Simulation summary

| Compound | Space group | Functional | Magnetization allowing for noncollinear spins [T] | net magnetic moment per magnetic atom with unconstrained spin directions [μB] |
|---|---|---|---|---|
| trigonal Fe3Sc2GaO9 (iron scandium gallium oxide) | P-3c1 | r2SCAN+U | 0.00 | 0.00 |